Calculated properties

When hexagonal LaVB4 in P6/mmm is calculated with r2SCAN, the lightness in the CIE L*a*b* color space is 83, the CIELAB red-green coordinate a* is -2, the CIELAB b* is 8 and the chroma C* is 8.
When PdAgZn4 in C2/m is calculated with r2SCAN, the lightness in the CIE L*a*b* color space is 87, the CIELAB red-green coordinate a* is 1, the CIELAB b* is 13 and the chroma C* is 13.
We ran r2SCAN on trigonal K3LiZn2F9 in P-3m1 and found that its lightness in the CIE L*a*b* color space is 8, its CIELAB red-green coordinate a* is -1, its CIELAB b* is -3 and its chroma C* is 3.
When tetragonal BaTiIr in P4/nmm is calculated with r2SCAN, the lightness in the CIE L*a*b* color space is 70, the CIELAB red-green coordinate a* is 3, the CIELAB b* is 4 and the chroma C* is 4.
We ran r2SCAN on orthorhombic Mg3Rh5Si6 in Pmmn and found that its lightness in the CIE L*a*b* color space is 76, its CIELAB red-green coordinate a* is 4, its CIELAB b* is 3 and its chroma C* is 5.
We ran r2SCAN on WCoNiRu in Pmmm and found that its lightness in the CIE L*a*b* color space is 84, its CIELAB red-green coordinate a* is 1, its CIELAB b* is 0.00 and its chroma C* is 1.
We ran r2SCAN on tetragonal Ca2MgAuN in P4/mmm and found that its lightness in the CIE L*a*b* color space is 53, its CIELAB red-green coordinate a* is 0.00, its CIELAB b* is -10 and its chroma C* is 10.
When tetragonal Hf4GaSi in P4/mcc is calculated with r2SCAN, the lightness in the CIE L*a*b* color space is 73, the CIELAB red-green coordinate a* is 0.00, the CIELAB b* is -1 and the chroma C* is 1.
When Sc2B3C2 in Cmmm is calculated with r2SCAN, the lightness in the CIE L*a*b* color space is 66, the CIELAB red-green coordinate a* is 2, the CIELAB b* is 4 and the chroma C* is 5.
When beta1-Cu3Al in Fm-3m is calculated with r2SCAN, the lightness in the CIE L*a*b* color space is 91, the CIELAB red-green coordinate a* is 5, the CIELAB b* is 48 and the chroma C* is 48.
When V6PdAl in Pm-3 is calculated with r2SCAN, the lightness in the CIE L*a*b* color space is 83, the CIELAB red-green coordinate a* is 1, the CIELAB b* is 3 and the chroma C* is 3.
We ran r2SCAN on TiTaMn2 in Fm-3m and found that its lightness in the CIE L*a*b* color space is 79, its CIELAB red-green coordinate a* is -2, its CIELAB b* is -3 and its chroma C* is 4.